Computed values

Compound	Space group	Functional	ρ [g/cm3]	Decomposition energy (negative if stable) [meV/atom]	Cohesive energy per atom [eV atom⁻¹]	D(E_F) [per eV per atom]
Nb₃AsTe₃	P6₃/m, #176	r2SCAN+rVV10	7.27	-11	5.05	0.33
Tc₇Ni₉	I4/mmm, #139	r2SCAN	10.37	129	5.30	0.99
TlCr₂Te₄	C2/m, #12	r2SCAN+rVV10	6.43	18	3.23	0.30
Y₃Co₃Ga₈	Immm, #71	r2SCAN	6.97	44	4.03	0.31